Within r2SCAN, Ho2Cu2O5 [Pna2_1, no. 33] is found to have an electron effective mass for density of states calculations of 11 m_e, an effective density of states in the conduction band at 300 K of 9e+20 cm⁻³, an energy distance to the next-lowest conduction band with the same spin orientation of 0.00 eV, a hole effective mass of 12 m_e, a hole density-of-states effective mass of 11 m_e and a hole effective density of states (Nv) at 300 K of 9.2e+20 cm⁻³.